* scission of surface-bound CCHCHCCHCC into surface-bound CHCCHCC and CHC on Mo(110): harmonic transition-state theory on r²SCAN+rVV10//rev-vdW-DF2 (remark: the same calculation in rev-vdW-DF2 missed its lab check on barriers) log10 of the forward rate constant in s⁻¹ at 200 °C 3.9, log10 of the forward rate constant in s⁻¹ at 300 °C 5.5, log10 of the forward rate constant in s⁻¹ at 400 °C 6.6, log10 of the reverse rate coefficient in s⁻¹ per surface site at 300 °C, for unit coverages of the reacting species -1.7
* elementary step CH3C(CH2)C(CH2)(CH3)O* + O* → CH3C(CH)C(CH2)(CH3)O* + OH* on Ru(0001): harmonic transition-state theory on optB88-vdW//rev-vdW-DF2 (remark: the same calculation in rev-vdW-DF2 missed its lab check on barriers) base-10 logarithm of the per-site forward rate constant in s⁻¹ at 200 °C and unit coverages -2.7, base-10 logarithm of the per-site forward rate constant in s⁻¹ at 300 °C and unit coverages 0.1, base-10 logarithm of the per-site forward rate constant in s⁻¹ at 400 °C and unit coverages 2.0, log10 of the reverse rate coefficient in s⁻¹ per surface site at 300 °C, for unit coverages of the reacting species 4.0
* reaction Ni(iPr-dad)2* → Ni(CH3CH(CH2)NCHCHNCH(CH3)CH3)(iPr-dad)* + H* on Ni-terminated δ-Ni2Si(100) (axes b < a < c), iPr-dad: 1,4-diisopropyl-1,4-diazabutadiene: harmonic transition-state theory on optB88-vdW//rev-vdW-DF2 (remark: the same calculation in rev-vdW-DF2 missed its lab check on barriers; the barrier may be too low, as DFT didn't follow the whole path) log10 of the forward rate constant in s⁻¹ at 200 °C 2.7, log10 of the forward rate constant in s⁻¹ at 300 °C 4.4, log10 of the forward rate constant in s⁻¹ at 400 °C 5.7, log10 of the reverse rate coefficient in s⁻¹ per surface site at 300 °C, for unit coverages of the reacting species -2.2, reactive sticking coefficient at 300 °C (log10) 0.0
* the reaction Ir(MeCp)(chd)* + O* → Ir(MeCp)* + cyclo[CH(O)CHCH2CH2CHCH]* on Ir(111), chd: 1,3-cyclohexadiene: harmonic transition-state theory on rev-vdW-DF2 (remark: this method missed its lab check on barriers; the path may rise further; only an estimate, as no saddle converged) base-10 logarithm of the per-site forward rate constant in s⁻¹ at 200 °C and unit coverages 2.6, base-10 logarithm of the per-site forward rate constant in s⁻¹ at 300 °C and unit coverages 4.5, base-10 logarithm of the per-site forward rate constant in s⁻¹ at 400 °C and unit coverages 5.9, log10 of the reverse rate coefficient in s⁻¹ per surface site at 300 °C, for unit coverages of the reacting species -17.5